First-principles data

We ran DFT (r2SCAN) on K1 O3 Rb1 Se1 (P-3m1, No. 164) and found that its in-plane (ab) hole effective mass is 10 mₑ and its c-axis hole mass m_h,c is 2.6 mₑ.